Relaxed structures from a DFT study of these cases:
- an O vacancy with added 2 F near the interface of amorphous ZrO2 on amorphous Al2O3
- an O vacancy near the interface of amorphous ZrO2 on amorphous Al2O3

They can include metastable forms and reference structures, such as a clean host or a free molecule. Learned potentials proposed many of the starting structures, and made any amorphous part.

A periodic cell (Al52F2O157Zr40), relaxed in r2SCAN:
251
Lattice="11 0 0 0 11 0 0 0 23.5601" pbc="T T T"
O 0.693 4.503 0.134
Al 3.268 7.124 0.067
Zr 0.008 6.549 0.156
Zr 4.606 2.253 0.418
Zr 1.099 9.451 0.376
O 9.599 3.087 0.514
O 3.709 5.397 0.537
O 7.067 7.236 0.528
O 2.298 0.137 0.572
Zr 8.11 1.79 0.834
Zr 4.465 9.976 1.032
O 10.083 8.275 1.053
Zr 8.022 8.901 1.075
O 1.66 7.533 1.255
O 4.363 7.762 1.401
O 8.579 10.928 1.422
O 7.425 4.961 1.593
O 0.837 1.928 1.662
O 6.293 9.808 1.762
Zr 5.333 5.78 1.866
O 4.325 1.067 1.987
O 4.984 3.66 1.997
O 10.208 5.852 2.113
Zr 10.988 3.793 2.153
O 0.766 9.774 2.397
O 6.945 1.605 2.598
O 3.333 9.859 2.708
Zr 2.071 0.58 2.762
O 1.606 4.303 3.061
Zr 10.63 8.02 3.06
O 8.481 8.922 3.123
Zr 2.951 7.914 3.23
Zr 8.265 5.316 3.402
O 3.919 6.129 3.358
O 6.627 6.679 3.375
Zr 7.395 10.763 3.454
Zr 5.162 2.373 3.582
O 9.473 3.572 3.564
O 1.241 7.025 3.894
O 3.277 1.585 4.112
O 9.054 0.702 4.203
O 6.923 3.9 4.219
O 9.369 6.932 4.395
O 0.965 0.721 4.466
O 6.034 9.539 4.458
Zr 2.636 4.994 4.6
O 4.381 3.901 4.684
Zr 7.438 7.925 4.878
Zr 8.34 2.476 5.018
O 10.892 8.934 4.966
O 6.468 1.409 5.141
O 3.398 8.369 5.148
Zr 10.395 10.806 5.525
O 1.794 3.387 5.637
O 7.497 5.954 5.706
O 8.457 9.634 5.657
Zr 2.324 1.393 5.973
Zr 5.789 4.746 5.977
Zr 10.856 7.132 6.079
Zr 4.749 9.424 6.136
O 1.555 5.906 6.163
O 4.139 0.392 6.26
O 10.019 1.942 6.276
O 10.152 5.147 6.282
O 4.122 5.904 6.411
O 7.678 3.423 6.714
O 6.478 8.286 6.664
O 1.282 10.843 6.777
O 4.832 3.243 7.176
Zr 0.705 4.104 7.201
Zr 5.75 1.409 7.398
Zr 8.46 5.21 7.533
O 1.066 8.074 7.46
O 7.772 0.783 7.641
O 9.351 7.309 7.647
Zr 7.797 9.669 7.589
O 9.909 10.438 7.583
Zr 2.842 6.889 7.658
O 1.546 2.309 7.902
O 5.804 10.349 7.907
O 6.391 5.281 7.976
O 3.739 8.727 7.97
Zr 9.536 1.594 8.257
O 9.981 3.707 8.416
O 1.493 5.44 8.547
Zr 0.727 9.86 8.459
O 3.972 1.019 8.824
Zr 5.066 4.189 9.024
O 6.17 2.406 9.203
O 4.035 6.043 9.354
O 10.983 0.729 9.528
O 8.379 9.249 9.506
Zr 4.297 10.09 9.499
O 8.607 5.566 9.553
Zr 2.231 1.769 9.768
O 3.186 3.644 9.788
O 2.183 10.452 9.784
Zr 9.463 7.425 9.901
O 8.918 2.156 10.135
O 0.042 8.714 10.072
O 5.764 8.469 10.17
O 2.278 7.416 10.278
Zr 2.064 5.311 10.492
O 0.81 3.655 10.605
Zr 9.604 4.034 10.61
O 5.853 10.938 10.633
Zr 4.333 7.31 10.966
Zr 5.672 1.868 11.107
O 5.574 4.031 11.062
O 10.711 6.049 11.072
Zr 7.241 9.56 11.21
O 3.745 1.549 11.41
O 3.639 9.172 11.413
Zr 10.17 0.849 11.477
O 8.347 7.715 11.552
Zr 1.544 8.982 11.594
O 1.32 1.417 11.739
O 8.2 0.333 11.945
O 8.23 4.415 12.068
F 6.058 6.447 12.087
O 3.308 5.929 12.167
O 10.209 2.731 12.289
Al 0.933 3.132 12.348
Al 6.545 4.755 12.275
O 10.976 10.143 12.296
Al 2.777 1.191 12.887
O 6.481 2.158 12.946
Al 10.891 6.24 12.857
O 1.216 7.456 13.007
O 0.856 4.773 13.128
O 6.925 9.105 13.169
Al 8.102 7.597 13.335
O 2.129 10.459 13.411
Al 8.12 1.344 13.523
O 2.283 2.856 13.525
O 9.282 6.107 13.658
O 4.286 0.633 13.804
Al 2.84 6.598 13.791
F 9.405 8.57 13.812
O 9.817 0.74 13.874
O 6.668 4.682 14.027
O 3.631 8.204 14.109
Al 0.313 10.675 14.088
Al 8.452 4.55 14.166
Al 5.63 1.558 14.41
Al 3.615 10.017 14.423
O 8.656 2.821 14.458
O 4.479 5.917 14.628
O 7.036 0.501 14.721
Al 1.589 4.067 14.807
Al 6.896 9.739 14.848
O 6.948 7.358 14.902
O 0.87 1.221 15.06
Al 10.242 2.135 15.083
O 2.026 5.816 15.223
Al 5.002 7.581 15.166
Al 5.465 4.657 15.307
O 10.867 3.858 15.426
O 5.228 9.505 15.441
O 10.882 9.752 15.534
O 5.258 2.866 15.551
O 3.083 10.79 15.941
O 8.459 5.165 15.982
O 8.176 9.29 15.992
Al 2.197 1.324 16.214
O 2.418 3.181 16.156
Al 8.229 7.456 16.196
O 9.976 7.117 16.415
O 9.673 1.278 16.536
Al 10.24 5.186 16.582
Al 9.362 10.478 16.618
Al 0.065 8.482 16.734
O 4.391 7.389 16.827
Al 2.255 6.242 16.972
O 5.875 4.911 17.067
Al 4.371 10.317 17.168
Al 5.522 2.44 17.323
O 1.644 7.915 17.344
O 5.295 0.77 17.386
Al 7.663 4.678 17.521
O 0.718 5.497 17.504
O 7.259 2.875 17.572
O 7.361 7.176 17.721
Al 8.554 1.721 17.793
O 8.069 0.053 17.897
O 2.468 1.537 17.926
O 10.323 9.674 17.895
Al 2.537 3.378 17.95
Al 5.622 7.66 18.027
O 9.598 4.379 18.121
O 3.195 5.185 18.051
O 5.569 9.389 18.217
O 2.995 10.073 18.385
O 4.4 3.172 18.578
Al 4.9 4.996 18.626
Al 2.153 8.659 18.877
Al 6.931 10.252 18.926
O 1.162 3.546 19.123
Al 0.151 5.048 19.195
O 7.623 5.132 19.267
Al 2.671 0.504 19.439
O 9.159 2.095 19.376
O 5.302 6.596 19.369
Al 8.013 6.963 19.488
Al 10.69 10.371 19.473
O 0.848 0.635 19.746
O 9.742 6.869 19.667
O 7.669 8.848 19.73
Al 8.816 3.866 19.806
O 0.715 8.993 19.87
O 1.139 6.247 20.129
O 3.068 7.915 20.155
O 6.689 0.439 20.296
Al 0.977 2.311 20.383
O 5.337 4.436 20.443
O 2.734 2.002 20.462
Al 3.965 3.214 20.566
Al 0.024 7.55 20.601
O 9.44 10.798 20.608
Al 8.255 1.295 20.738
O 10.266 4.271 20.749
O 3.733 10.635 20.758
Al 2.692 6.306 20.992
O 7.835 3.067 21.09
Al 5.696 6.08 21.183
O 7.251 6.951 21.199
O 2.969 4.522 21.332
Al 5.255 0.291 21.448
Al 7.226 8.69 21.429
Al 3.947 8.882 21.386
O 5.045 2.229 21.595
O 5.642 9.364 21.717
Al 6.356 3.465 21.856
O 4.304 6.948 21.945
O 0.41 2.399 22.089
O 0.045 8.064 22.307
Al 9.485 10.63 22.357
O 8.418 1.01 22.511
Al 10.313 3.847 22.548
O 6.334 5.07 22.613
O 1.922 6.342 22.636
O 8.376 9.284 22.617
O 9.375 5.495 22.948
O 3.081 8.92 23.034
Al 2.456 4.538 23.098
O 0.027 10.956 23.096
O 5.077 0.356 23.226
O 2.722 2.766 23.425
Al 1.234 1.519 23.486
O 6.555 2.702 23.515
Al 7.712 5.698 23.526

A periodic cell (Al52F2O157Zr40, charge +2), relaxed in r2SCAN:
251
Lattice="11 0 0 0 11 0 0 0 23.5601" pbc="T T T"
O 0.711 4.468 0.132
Al 3.305 7.095 0.072
Zr 0.046 6.517 0.168
Zr 4.617 2.212 0.403
Zr 1.127 9.418 0.364
O 9.608 3.073 0.506
O 3.755 5.358 0.516
O 7.125 7.22 0.485
O 2.319 0.106 0.566
Zr 8.133 1.773 0.811
Zr 4.522 9.94 1.025
O 10.145 8.245 1.069
Zr 8.082 8.853 1.071
O 1.712 7.517 1.291
O 4.42 7.728 1.384
O 8.631 10.917 1.445
O 0.838 1.879 1.65
O 7.48 4.942 1.57
O 6.356 9.772 1.73
Zr 5.386 5.714 1.818
O 4.376 1.014 1.97
O 5.022 3.603 1.977
Zr 0.012 3.739 2.142
O 10.261 5.839 2.13
O 0.789 9.763 2.398
O 7.014 1.596 2.605
Zr 2.074 0.511 2.735
O 3.375 9.806 2.7
O 1.654 4.256 2.994
Zr 10.736 7.961 3.066
O 8.555 8.914 3.125
Zr 3.071 7.855 3.207
O 3.978 6.054 3.283
O 6.694 6.701 3.321
Zr 8.315 5.325 3.381
Zr 7.522 10.765 3.389
Zr 5.193 2.297 3.553
O 9.508 3.563 3.569
O 1.396 6.991 3.895
O 3.331 1.423 4.11
O 6.961 3.918 4.183
O 9.079 0.728 4.312
O 0.956 0.731 4.431
O 9.431 6.934 4.402
O 6.111 9.618 4.418
O 4.367 3.769 4.643
Zr 2.656 4.931 4.561
Zr 7.465 7.929 4.853
O 10.977 8.873 4.98
Zr 8.372 2.522 5.051
O 6.474 1.474 5.192
O 3.51 8.438 5.237
Zr 10.48 10.73 5.498
O 1.776 3.343 5.603
O 7.491 6 5.677
O 8.558 9.585 5.676
Zr 2.343 1.407 5.918
Zr 5.779 4.741 5.865
O 4.155 5.961 5.935
Zr 4.894 9.661 6.098
O 9.966 5.101 6.212
O 1.487 5.816 6.167
Zr 10.788 7.07 6.155
O 10.105 2.141 6.335
O 4.169 0.577 6.429
O 6.516 8.401 6.65
O 7.516 3.446 6.705
O 1.342 10.821 6.717
Zr 0.459 3.978 7.039
Zr 2.996 7.192 7.038
O 4.796 3.433 7.213
Zr 5.871 1.675 7.394
O 1.113 8.102 7.41
Zr 8.356 5.228 7.572
Zr 7.888 9.72 7.572
O 10.011 10.455 7.563
O 7.896 0.856 7.655
O 9.364 7.311 7.686
O 6.331 5.487 7.874
O 3.87 8.861 7.903
O 5.922 10.49 7.886
O 1.417 2.305 7.964
Zr 9.644 1.571 8.307
O 9.736 3.67 8.436
Zr 0.848 9.893 8.431
O 0.598 5.418 8.556
O 3.31 5.951 8.576
O 4.313 1.235 9.059
O 6.316 2.776 9.129
Zr 5.04 4.515 9.058
Zr 4.437 10.162 9.431
O 8.536 9.254 9.507
O 2.377 10.703 9.467
O 0.015 0.596 9.627
O 8.594 5.645 9.622
O 3.206 3.691 9.713
Zr 2.215 1.815 9.8
Zr 1.91 5.298 9.929
Zr 9.597 7.393 9.913
O 0.446 8.532 10.133
O 9.029 2.103 10.223
F 5.069 6.289 10.227
O 5.818 8.648 10.408
O 0.869 3.609 10.609
Zr 9.611 4.057 10.607
O 6.038 0.045 10.656
Zr 5.481 1.939 10.781
O 5.514 4.021 11.144
O 10.71 6.016 11.168
O 2.636 6.931 11.21
Zr 7.462 9.69 11.21
O 3.485 9.3 11.257
O 3.643 1.615 11.447
Zr 10.232 0.928 11.536
Zr 4.632 7.67 11.61
O 8.587 7.852 11.637
O 1.292 1.405 11.825
Zr 1.487 8.959 11.865
O 8.29 0.347 12.049
O 8.28 4.404 12.165
O 3.197 5.99 12.215
O 10.254 2.82 12.326
Al 0.976 3.226 12.381
Al 6.605 4.084 12.449
F 6.336 6.582 12.412
O 10.923 10.076 12.409
Al 2.758 1.232 12.928
O 6.464 2.265 12.851
Al 10.846 6.223 12.932
O 6.952 9.047 13.136
Al 7.755 7.348 13.176
O 0.824 4.802 13.286
O 1.129 7.468 13.263
Al 8.154 1.393 13.544
O 2.125 10.445 13.471
O 2.276 2.884 13.59
O 9.197 6.275 13.718
O 4.276 0.646 13.788
O 3.753 8.181 13.821
O 9.865 0.809 13.897
Al 2.722 6.591 13.931
O 6.661 4.642 14.109
Al 8.456 4.6 14.228
Al 0.325 10.722 14.16
Al 5.617 1.604 14.329
Al 3.663 10.057 14.437
O 8.649 2.854 14.499
O 7.002 0.517 14.633
O 4.402 5.894 14.564
Al 6.881 9.75 14.788
Al 1.563 4.054 14.899
O 6.868 7.281 14.898
O 0.878 1.208 15.148
Al 10.24 2.151 15.146
Al 5.03 7.546 15.136
Al 5.397 4.646 15.323
O 5.215 9.46 15.341
O 2.006 5.804 15.354
O 10.822 9.65 15.448
O 5.198 2.852 15.516
O 10.846 3.851 15.515
O 8.23 9.211 15.79
O 8.447 5.224 16.001
O 3.086 10.757 15.96
Al 8.221 7.343 16.137
O 2.417 3.172 16.219
Al 2.221 1.315 16.272
O 9.989 7.094 16.406
O 9.62 1.218 16.518
Al 9.322 10.418 16.577
Al 10.235 5.188 16.656
Al 0.066 8.458 16.731
O 4.386 7.376 16.77
O 5.844 4.899 17.059
Al 2.221 6.222 17.087
Al 4.325 10.319 17.238
Al 5.482 2.421 17.298
O 5.274 0.752 17.355
O 1.644 7.913 17.361
O 7.225 2.837 17.502
Al 7.64 4.63 17.511
O 0.685 5.502 17.595
O 7.361 7.183 17.689
Al 8.475 1.64 17.761
O 10.328 9.678 17.85
O 8.001 10.954 17.808
O 2.496 1.511 17.972
Al 2.543 3.357 18.014
Al 5.615 7.629 17.995
O 9.552 4.335 18.114
O 3.192 5.177 18.128
O 5.546 9.359 18.196
O 2.96 10.057 18.415
O 4.407 3.153 18.584
Al 4.914 4.97 18.663
Al 2.124 8.644 18.913
Al 6.92 10.191 18.932
O 1.144 3.522 19.144
O 7.582 5.092 19.244
O 9.088 2.037 19.329
Al 0.121 5.026 19.264
O 5.316 6.588 19.357
Al 2.664 0.481 19.49
Al 8 6.926 19.472
Al 10.678 10.359 19.451
O 9.735 6.801 19.666
O 7.672 8.804 19.729
O 0.84 0.612 19.759
Al 8.785 3.814 19.784
O 0.665 8.961 19.86
O 1.118 6.216 20.187
O 3.05 7.889 20.168
O 6.681 0.403 20.269
Al 0.97 2.288 20.4
O 2.728 1.984 20.487
O 5.327 4.422 20.46
Al 3.961 3.193 20.598
Al 10.996 7.521 20.619
O 9.423 10.77 20.58
Al 8.237 1.259 20.731
O 10.234 4.207 20.739
O 3.736 10.605 20.768
Al 2.688 6.281 21.013
O 7.82 3.027 21.076
Al 5.706 6.06 21.194
O 7.27 6.909 21.195
O 2.961 4.499 21.344
Al 5.266 0.256 21.442
Al 7.246 8.647 21.441
Al 3.96 8.845 21.391
O 5.052 2.2 21.596
O 5.66 9.33 21.699
Al 6.36 3.44 21.864
O 4.315 6.927 21.939
O 0.409 2.373 22.096
O 0.069 8.04 22.318
Al 9.512 10.603 22.331
O 8.432 0.973 22.5
Al 10.329 3.823 22.547
O 6.35 5.046 22.622
O 8.412 9.255 22.612
O 1.946 6.32 22.669
O 9.421 5.479 22.933
O 3.106 8.89 23.038
Al 2.473 4.505 23.114
O 0.055 10.92 23.07
O 5.107 0.32 23.213
O 2.732 2.73 23.425
Al 1.248 1.484 23.477
O 6.57 2.671 23.509
Al 7.755 5.675 23.498

A periodic cell (Al52F2O157Zr40), relaxed in r2SCAN:
251
Lattice="11 0 0 0 11 0 0 0 23.5601" pbc="T T T"
Al 3.285 7.122 0.042
O 0.688 4.508 0.129
Zr 0.005 6.552 0.15
Zr 4.601 2.29 0.415
Zr 1.089 9.454 0.355
O 9.592 3.098 0.517
O 3.719 5.398 0.52
O 2.296 0.141 0.552
O 7.035 7.219 0.56
Zr 8.1 1.801 0.816
O 10.053 8.268 1.037
Zr 8.006 8.893 1.047
Zr 4.451 9.988 0.999
O 1.621 7.536 1.283
O 4.35 7.766 1.387
O 8.549 10.929 1.417
O 7.428 4.954 1.595
O 0.833 1.927 1.654
O 6.274 9.798 1.745
Zr 5.348 5.802 1.858
O 4.311 1.092 1.978
O 4.989 3.681 1.998
Zr 10.986 3.791 2.144
O 10.219 5.849 2.108
O 0.757 9.78 2.379
O 6.945 1.619 2.593
Zr 2.071 0.578 2.746
O 3.328 9.862 2.677
O 1.619 4.293 3.037
Zr 10.636 8.013 3.029
O 8.477 8.92 3.105
Zr 2.944 7.92 3.209
O 3.918 6.144 3.348
Zr 8.267 5.313 3.404
O 6.626 6.675 3.377
Zr 7.386 10.761 3.4
Zr 5.162 2.384 3.574
O 9.477 3.566 3.561
O 1.244 7.001 3.925
O 3.306 1.544 4.126
O 9.029 0.671 4.214
O 6.926 3.892 4.215
O 0.954 0.723 4.434
O 9.391 6.931 4.377
O 6.062 9.565 4.468
Zr 2.635 4.995 4.57
O 4.376 3.911 4.674
Zr 7.465 7.931 4.871
O 10.932 8.929 4.928
Zr 8.349 2.462 5.001
O 6.443 1.431 5.149
O 3.416 8.412 5.107
Zr 10.398 10.779 5.511
O 1.795 3.377 5.611
O 7.536 5.938 5.669
O 8.514 9.566 5.683
Zr 2.316 1.383 5.946
Zr 5.792 4.76 5.96
Zr 10.931 7.118 6.021
Zr 4.764 9.421 6.132
O 1.614 5.883 6.179
O 10.055 1.92 6.26
O 10.216 5.128 6.261
O 4.112 0.394 6.366
O 4.164 5.934 6.425
O 6.483 8.267 6.65
O 7.738 3.409 6.699
O 1.285 10.813 6.725
O 4.876 3.257 7.161
Zr 0.755 4.079 7.199
Zr 5.798 1.41 7.349
O 1.105 8.059 7.442
Zr 8.503 5.208 7.464
O 7.808 0.744 7.569
O 9.403 7.306 7.593
Zr 7.819 9.626 7.603
O 9.94 10.423 7.592
Zr 2.87 6.867 7.693
O 1.632 2.27 7.886
O 6.441 5.3 7.936
O 5.838 10.337 7.909
O 3.766 8.708 7.953
Zr 9.55 1.554 8.221
O 10.033 3.663 8.413
Zr 0.784 9.862 8.424
O 1.512 5.42 8.56
Zr 5.147 4.216 9.015
O 4.186 1.065 9.06
O 6.3 2.419 9.096
O 4.083 6.026 9.395
O 0.017 0.719 9.517
O 8.677 5.573 9.463
O 8.393 9.147 9.495
Zr 4.366 10.017 9.5
O 3.236 3.62 9.726
O 2.253 10.49 9.708
Zr 2.2 1.759 9.813
Zr 9.532 7.426 9.791
O 0.102 8.701 10.04
O 8.925 2.108 10.113
O 5.771 8.4 10.163
O 2.311 7.374 10.281
Zr 9.595 4.002 10.521
Zr 2.14 5.245 10.485
O 0.872 3.582 10.597
O 5.907 10.844 10.696
Zr 5.487 1.756 10.822
O 5.589 3.895 11
O 10.711 5.967 11.036
Zr 4.363 7.285 11.035
Zr 7.25 9.423 11.348
O 3.605 1.588 11.442
O 3.632 9.152 11.405
Zr 10.155 0.819 11.455
O 8.435 7.584 11.555
Zr 1.544 8.942 11.594
O 1.22 1.37 11.789
O 8.005 4.573 11.819
O 8.267 0.185 11.964
O 10.119 2.791 12.244
O 3.295 5.913 12.194
F 6.121 6.443 12.171
O 10.938 10.064 12.302
Al 0.864 3.106 12.358
Al 6.42 3.961 12.536
Al 7.875 6.225 12.52
O 6.56 2.135 12.803
Al 10.927 6.188 12.795
Al 2.717 1.196 12.93
O 1.175 7.445 12.98
O 0.871 4.752 13.119
O 6.599 9.167 13.126
O 2.096 10.475 13.439
Al 8.104 1.209 13.507
F 4.84 3.758 13.493
O 2.133 2.794 13.598
O 9.327 5.954 13.608
O 4.257 0.65 13.765
O 9.843 0.753 13.828
Al 2.848 6.575 13.819
O 6.934 4.819 14.064
Al 0.318 10.666 14.07
O 3.535 8.226 14.16
Al 5.623 1.554 14.325
O 8.584 2.733 14.47
Al 8.669 4.479 14.522
Al 3.59 10.056 14.456
O 6.965 0.408 14.649
O 4.446 5.948 14.676
Al 1.502 4.105 14.81
Al 6.766 9.552 14.833
O 0.794 1.19 15.143
Al 10.199 2.093 15.085
Al 5.424 4.57 15.141
O 1.979 5.832 15.229
O 6.642 7.556 15.198
Al 4.855 7.591 15.267
O 10.674 3.946 15.369
O 10.806 9.651 15.4
O 5.084 9.574 15.534
O 5.369 2.742 15.64
O 8.216 9.29 15.857
O 3.082 10.917 15.952
O 8.446 5.223 16.13
Al 2.14 1.379 16.243
O 2.29 3.224 16.176
Al 8.121 7.487 16.194
O 9.905 7.146 16.418
O 9.617 1.281 16.533
Al 9.283 10.489 16.597
Al 10.229 5.291 16.714
Al 0.024 8.498 16.699
O 4.15 7.342 16.906
O 5.802 4.92 17.025
Al 2.335 6.313 16.976
Al 4.328 10.34 17.181
O 1.581 7.95 17.337
Al 5.546 2.373 17.401
O 0.756 5.538 17.523
Al 7.526 4.751 17.579
O 5.363 0.691 17.703
O 7.257 2.915 17.654
Al 8.53 1.725 17.815
O 7.31 7.161 17.754
O 10.328 9.741 17.83
O 8.013 0.056 17.862
O 2.486 1.577 17.94
Al 2.517 3.41 17.962
Al 5.534 7.601 17.998
O 3.158 5.166 18.089
O 9.668 4.429 18.215
O 5.471 9.311 18.183
O 2.938 10.102 18.372
O 4.393 3.159 18.589
Al 4.857 4.968 18.614
Al 6.743 10.356 18.84
Al 2.113 8.682 18.862
O 1.17 3.543 19.151
Al 0.187 5.032 19.217
O 7.618 5.167 19.307
Al 2.658 0.524 19.441
O 9.171 2.095 19.38
O 5.245 6.563 19.36
Al 10.665 10.398 19.439
Al 7.964 7.048 19.494
O 0.83 0.655 19.725
O 9.675 7.001 19.707
O 7.553 8.945 19.679
Al 8.825 3.89 19.811
O 0.684 9.027 19.855
O 3.031 7.936 20.146
O 1.094 6.274 20.155
O 6.658 0.469 20.313
Al 0.96 2.308 20.399
O 5.324 4.429 20.45
O 2.716 1.999 20.495
Al 3.941 3.221 20.577
Al 10.995 7.598 20.61
O 9.428 10.801 20.597
Al 8.241 1.296 20.732
O 3.72 10.646 20.747
O 10.27 4.283 20.776
Al 2.67 6.324 20.982
O 7.83 3.07 21.077
Al 5.684 6.092 21.162
O 7.193 7.03 21.182
O 2.944 4.539 21.323
Al 7.18 8.774 21.379
Al 3.923 8.898 21.372
Al 5.229 0.32 21.459
O 5.022 2.249 21.615
Al 6.349 3.482 21.835
O 5.599 9.399 21.767
O 4.286 6.96 21.927
O 0.394 2.396 22.099
O 0.066 8.101 22.321
Al 9.479 10.631 22.342
O 8.418 1.016 22.506
Al 10.309 3.851 22.553
O 6.348 5.091 22.588
O 1.917 6.355 22.644
O 8.35 9.295 22.597
O 9.368 5.513 22.953
O 3.061 8.921 23.027
Al 2.449 4.549 23.093
O 0.012 10.961 23.098
O 5.075 0.394 23.236
O 2.711 2.779 23.424
Al 1.232 1.523 23.481
O 6.557 2.729 23.505
Al 7.707 5.698 23.531
